Computed values

Interstitial H (charge 0; as H on metal; nearest metals Zn at 1.6 Å, In at 2.0 Å, Zn at 2.5 Å, Zn at 2.7 Å and Ga at 3.0 Å) in InGaZnO$_{4}$ in the amorphous state was studied in DFT-r2SCAN (remark: not checked against measurements; a learned potential made the glass; the structure isn't a minimum in HSE06; this form is never the stable one in HSE06), where its standard deviation of the whole ESR pattern from In, Ga and H hyperfine splittings equals 24.7 mT, its standard deviation of the whole ESR pattern from In, Ga and H hyperfine splittings (without the nucleus that adds most) equals 10.5 mT and its participation ratio of the spin (as a share of a cell of about 170 atoms) equals 0.077.